Formula	Space group	Case	Method	Total energy per atom referenced to zero strain [meV per atom]	Average in-plane stress (σ_xx + σ_yy)/2 (tensile > 0) [GPa]
orthorhombic InGa₃N₄	#38	under biaxial strain of +2% in the (001) plane, other dimensions fixed	PET-OMAD-S (machine-learned potential)	10.61	6.566